r2SCAN predicts that Ta4SnB4 [Immm] has an average volume per atom of 12.8 A^3/atom.

r2SCAN predicts that monoclinic Ga3AlN4 [Pm] has an average volume per atom of 11.1 A^3/atom.